DFT results

At the rev-vdW-DF2 level, RuO₄ on clean RuO₂(110) (0.85 intact molecules per nm²) shows a shortest bond from adsorbate O to surface Ru of 1.95 Å.
At the rev-vdW-DF2 level, the O adatom on Cp-covered Ru(0001) (1.3 Cp nm⁻²) (A = 1.59 nm²) shows a shortest bond from adsorbate O to surface Ru of 2.00 Å.
According to rev-vdW-DF2, SiIOC(CH3)(CHC(CH3)(O)) adsorbed on Ru/Si-terminated CsCl-type RuSi(110) has a shortest bond from adsorbate O to surface Ru of 2.22 Å, a shortest bond from adsorbate C to surface Ru of 2.41 Å, a shortest bond from adsorbate Si to surface Ru of 2.38 Å, a shortest bond from adsorbate Si to surface Si of 2.74 Å, a longest C-C bond length within the adsorbate of 1.51 Å and a longest C-O bond length within the adsorbate of 1.32 Å.
According to rev-vdW-DF2, iPrOH adsorbed on bare RuAl(110) (coverage 1.00 per nm², intact) has a shortest bond from adsorbate O to surface Ru of 2.28 Å.